Simulation summary

Formula; Symmetry; Case; Functional; Surface energy γ [J/m²]
MnNi2 intermetallic; I41/amd, #141; (101) surface plane, thickness t = 10.4 Å; MEAM (force field); 1.95
L12 SnPt3; -; (111) surface plane, thickness t = 6.9 Å; PBEsol; 1.50